Computed values

Task: estimate the PBEsol result for GaAl₅P₃As₃ (P3m1) (biaxially strained by +1% in the (0001) plane) (remark: without LO-TO splitting).
Answer: maximum zone-center phonon frequency (no LO-TO splitting) 450 cm⁻¹

Task: estimate the PET-OMat-S (machine-learned potential) result for Ta2As3P (Cm) (+2% uniaxial strain along [001], other dimensions held) (remark: without LO-TO splitting).
Answer: maximum zone-center phonon frequency (no LO-TO splitting) 311 cm⁻¹